Simulation summary

Task: estimate the r2SCAN+rVV10 result for the reaction O-H* + Hf(NEtMe)4 → O-Hf(NEtMe)3* + HNEtMe (Hf(NEtMe)4 = tetrakis(ethylmethylamido)hafnium) on hydroxylated monoclinic HfO2(-111), with 2.3 terminal OH and 2.3 bridging OH per nm² (1.31 nm² cell) (remark: this method missed its lab check on barriers).
Answer: activation barrier relative to the adsorbed state 0.21 eV and TS energy relative to separated reactants -2.29 eV

Q: What does optB88-vdW//r2SCAN+rVV10 give for the reaction O-H* + Hf(MeCp)2Me2 → O-Hf(MeCp)2Me* + CH4 (Hf(MeCp)2Me2 = dimethylbis(methylcyclopentadienyl)hafnium) on TiN(111), with a full layer of O in the places of the next N, and H on one O in three (1.62 nm² cell) (remark: r2SCAN+rVV10 missed its lab check on barriers; a higher saddle may lie on the way)?
A: The activation barrier relative to the adsorbed state is 0.72 eV and the TS energy relative to separated reactants is -0.45 eV.